Computed values

ordered CdSe$_{0.625}$Te$_{0.375}$ (P3m1, trigonal), -3% biaxial strain parallel to (0001), zero out-of-plane strain / Stillinger-Weber (force field) / total energy per atom referenced to zero strain 19.74 meV/atom / direction-averaged in-plane stress σ$_{ip}$ (positive for tension) -3.684 GPa
ordered HgS$_{0.5}$Se$_{0.5}$ (P$\bar{4}$m2, tetragonal), +1% [001] uniaxial strain, lateral dimensions fixed / DFT (PBEsol) / total energy per atom referenced to zero strain 0.512 meV/atom / uniaxial stress σ (positive in tension) 0.652 GPa
rocksalt CsCl (Fm$\bar{3}$m, cubic), +2% [110] uniaxial strain, lateral dimensions fixed / revPBE+D3 / total energy per atom referenced to zero strain 1.393 meV/atom / uniaxial stress σ (positive in tension) 0.461 GPa
ordered Hf$_{0.75}$Zr$_{0.25}$O$_2$ (C2/m, monoclinic), (001) in-plane biaxial strain of -3% / DFT-LDA / total energy per atom referenced to zero strain 21.92 meV/atom / direction-averaged in-plane stress σ$_{ip}$ (positive for tension) -9.420 GPa
BaSrTi$_2$O$_6$ (R3m, rhombohedral), (0001) in-plane biaxial strain of -0.75% / rigid-ion Morse (force field) (remark: doubtful) / total energy per atom referenced to zero strain 1.684 meV/atom / direction-averaged in-plane stress σ$_{ip}$ (positive for tension) -2.929 GPa
Mg$_2$SiO$_4$ (Fd$\bar{3}$m, cubic), under uniaxial strain of -1% in the [001] direction / DFT (PBEsol) / total energy per atom referenced to zero strain 0.872 meV/atom / uniaxial stress σ (positive in tension) -2.750 GPa
GaAl3 (C2/m), -3% biaxial strain in the (001) plane / PET-OMAD-S (machine-learned potential) / total energy per atom referenced to zero strain 9.055 meV/atom / direction-averaged in-plane stress σ$_{ip}$ (positive for tension) -2.956 GPa
tetragonal BiOCl, under uniaxial strain of -2% in the [001] direction / DFT-LDA / total energy per atom referenced to zero strain 1.260 meV/atom / uniaxial stress σ (positive in tension) -1.157 GPa
IrCo (R$\bar{3}$m, rhombohedral), (0001) in-plane biaxial strain of -1.5% / SevenNet-l3i5 (machine-learned potential) (remark: not the ground state) / total energy per atom referenced to zero strain 13.47 meV/atom / direction-averaged in-plane stress σ$_{ip}$ (positive for tension) -11.90 GPa
Ga3AsSb2 (Imm2), -1.6% uniaxial strain along [100] / DFT (PBE) / total energy per atom referenced to zero strain 1.886 meV/atom / uniaxial stress σ (positive in tension) -1.374 GPa
ordered AlP$_{0.5}$As$_{0.5}$ (R3m, rhombohedral), (0001) in-plane biaxial strain of +1% / DFT-LDA / total energy per atom referenced to zero strain 2.396 meV/atom / direction-averaged in-plane stress σ$_{ip}$ (positive for tension) 1.771 GPa
VTiCN (R3m), +2% uniaxial strain along [1-100], other dimensions held / GFN1-xTB (tight binding) / total energy per atom referenced to zero strain 4.748 meV/atom / uniaxial stress σ (positive in tension) 7.565 GPa
ordered Sb$_2$S$_{1.5}$Te$_{1.5}$ (C2/m, monoclinic), (001) in-plane biaxial strain of +1% / PET-OMat-S+D3(BJ) (machine-learned potential) / total energy per atom referenced to zero strain 1.039 meV/atom / direction-averaged in-plane stress σ$_{ip}$ (positive for tension) 0.577 GPa
FeBC (P6$_3$mc, hexagonal), (11$\bar{2}$0) in-plane biaxial strain of +0.5% / PET-OMat-S (machine-learned potential) / total energy per atom referenced to zero strain 0.474 meV/atom / direction-averaged in-plane stress σ$_{ip}$ (positive for tension) 1.891 GPa
ScIn$_2$N$_3$ (Cmc2$_1$, orthorhombic), under uniaxial strain of +0.5% in the [001] direction / MACE-MPA-0 (machine-learned potential) / total energy per atom referenced to zero strain 0.150 meV/atom / uniaxial stress σ (positive in tension) 0.617 GPa
Mo$_4$S$_4$SeTe$_3$ (Cm, monoclinic), +1.6% biaxial strain parallel to (100), zero out-of-plane strain / PBE+D3(BJ) / total energy per atom referenced to zero strain 6.686 meV/atom / direction-averaged in-plane stress σ$_{ip}$ (positive for tension) 3.376 GPa
gamma-Ca$_2$SiO$_4$, (001) in-plane biaxial strain of -3% / rigid-ion Morse (force field) / total energy per atom referenced to zero strain 11.21 meV/atom / direction-averaged in-plane stress σ$_{ip}$ (positive for tension) -4.499 GPa
Rb2SnO2 (P212121), -1.5% biaxial strain in the (001) plane / r2SCAN meta-GGA / total energy per atom referenced to zero strain 1.918 meV/atom / direction-averaged in-plane stress σ$_{ip}$ (positive for tension) -0.872 GPa
Ba$_2$Sb (I4/mmm, tetragonal), [110]–[001] shear strain: +3.6% / PET-MAD-S 1.6 (machine-learned potential) / total energy per atom referenced to zero strain 2.577 meV/atom / shear stress 0.548 GPa
ordered Ga$_{1.5}$Al$_{0.5}$O$_3$ (Cm, monoclinic), (001) in-plane biaxial strain of +0.8% / GFN1-xTB (tight binding) / total energy per atom referenced to zero strain 1.093 meV/atom / direction-averaged in-plane stress σ$_{ip}$ (positive for tension) 1.947 GPa
Pb$_2$ZrTiO$_6$ (Pmm2, orthorhombic), +1.6% biaxial strain parallel to (001), zero out-of-plane strain / DFT (PBEsol) / total energy per atom referenced to zero strain 5.991 meV/atom / direction-averaged in-plane stress σ$_{ip}$ (positive for tension) 4.692 GPa
SnGe$_4$S$_2$Se$_3$ (R3m, rhombohedral), (10$\bar{1}$0) in-plane biaxial strain of -1% / DFT-LDA / total energy per atom referenced to zero strain 0.688 meV/atom / direction-averaged in-plane stress σ$_{ip}$ (positive for tension) -0.339 GPa
rocksalt ZnO (Fm$\bar{3}$m, cubic), under uniaxial strain of -1% in the [110] direction / DFT (PBEsol) / total energy per atom referenced to zero strain 0.652 meV/atom / uniaxial stress σ (positive in tension) -2.006 GPa
SnGeS$_3$Se (Ima2, orthorhombic), (001) in-plane biaxial strain of +1.5% / DFT (PBE) / total energy per atom referenced to zero strain 2.726 meV/atom / direction-averaged in-plane stress σ$_{ip}$ (positive for tension) 1.199 GPa
Al2NP (R3m), +1% uniaxial strain along [11-20] / PBE+D3 / total energy per atom referenced to zero strain 0.666 meV/atom / uniaxial stress σ (positive in tension) 1.500 GPa
YAlO$_3$ (R$\bar{3}$c, rhombohedral), (0001) in-plane biaxial strain of -1% / DFT (PBE) / total energy per atom referenced to zero strain 3.122 meV/atom / direction-averaged in-plane stress σ$_{ip}$ (positive for tension) -4.915 GPa
In$_2$Ga$_2$PSb$_3$ (Amm2, orthorhombic), (001) in-plane biaxial strain of +2.4% / r2SCAN+D3(BJ) / total energy per atom referenced to zero strain 7.887 meV/atom / direction-averaged in-plane stress σ$_{ip}$ (positive for tension) 1.756 GPa
GeSb$_2$SeTe$_3$ (Cm, monoclinic), (010) in-plane biaxial strain of -1% / DFT-LDA / total energy per atom referenced to zero strain 1.525 meV/atom / direction-averaged in-plane stress σ$_{ip}$ (positive for tension) -0.886 GPa
GeSi$_2$O$_6$ (C222, orthorhombic), (010) in-plane biaxial strain of -1.6% / rigid-ion Morse (force field) / total energy per atom referenced to zero strain 4.405 meV/atom / direction-averaged in-plane stress σ$_{ip}$ (positive for tension) -2.980 GPa
NbMo2CrN4 (P2/m), +1.5% biaxial strain in the (100) plane / MACE-MPA-0 (machine-learned potential) / total energy per atom referenced to zero strain 8.881 meV/atom / direction-averaged in-plane stress σ$_{ip}$ (positive for tension) 9.443 GPa
Fe$_2$PtNi (Cmmm, orthorhombic), -3% biaxial strain parallel to (010), zero out-of-plane strain / EAM (force field) / total energy per atom referenced to zero strain 25.26 meV/atom / direction-averaged in-plane stress σ$_{ip}$ (positive for tension) -12.27 GPa
LiF2H (R-3m), +1% biaxial strain in the (0001) plane / DFT (PBE) / total energy per atom referenced to zero strain -0.006 meV/atom / direction-averaged in-plane stress σ$_{ip}$ (positive for tension) 0.786 GPa